{"compound": "tetragonal Rb2CuAuC4", "space_group": "P4/mmm", "system": "superlattice period 3 + 3", "method": "PBEsol+D3", "formation energy from the elements [eV per atom]": 0.46}
{"compound": "monoclinic Cs2AuCuSe2", "space_group": "C2/m", "method": "SOGGA", "remark": "doubtful: it includes the strain energy of another functional's geometry", "formation energy from the elements [eV per atom]": -0.66}
{"compound": "tetragonal Mg2RuAg", "space_group": "P4/mmm", "method": "PET-OMAD-S (machine-learned potential)", "formation energy from the elements [eV per atom]": -0.03}
{"compound": "tetragonal BaO2", "method": "DFT-LDA", "remark": "doubtful: it includes the strain energy of another functional's geometry", "formation energy from the elements [eV per atom]": -2.20, "expt.": "formation enthalpy = -629.7 kJ/mol (298 K)"}
{"compound": "tetragonal CoAuCuIn", "space_group": "P42/mmc", "method": "mBEEF", "remark": "not the ground state; doubtful: it includes the strain energy of another functional's geometry", "formation energy from the elements [eV per atom]": 0.08}
{"compound": "hexagonal VC", "space_group": "P63/mmc", "method": "PET-OMat-S (machine-learned potential)", "formation energy from the elements [eV per atom]": -0.27, "expt.": "VC (NaCl type, Fm-3m): formation enthalpy = -102.6 kJ/mol, or -0.5317 eV/atom"}
{"compound": "tetragonal Li4Ni", "space_group": "I4/mmm", "method": "BEEF-vdW", "remark": "doubtful: it includes the strain energy of another functional's geometry", "formation energy from the elements [eV per atom]": 0.03}
{"compound": "orthorhombic Mg2La3Ga", "space_group": "Cmmm", "method": "SOGGA", "remark": "doubtful: it includes the strain energy of another functional's geometry", "formation energy from the elements [eV per atom]": -0.25}
{"compound": "orthorhombic BaSrMg6Ag4", "space_group": "Pmmm", "system": "superlattice period 1 + 1", "method": "GGA-PBEsol", "formation energy from the elements [eV per atom]": -0.20}
{"compound": "AgCuCoSn", "space_group": "Pmmm", "method": "OFR2", "remark": "doubtful: it includes the strain energy of another functional's geometry", "formation energy from the elements [eV per atom]": 0.19}
{"compound": "tetragonal Ti2Pt2CuPdAu2", "space_group": "P-4m2", "system": "superlattice period 2 + 2", "method": "OFR2", "remark": "doubtful: it includes the strain energy of another functional's geometry", "formation energy from the elements [eV per atom]": -0.57}
{"compound": "cubic LiLuPdSi", "space_group": "F-43m", "method": "SevenNet-0 (machine-learned potential)", "formation energy from the elements [eV per atom]": -0.68}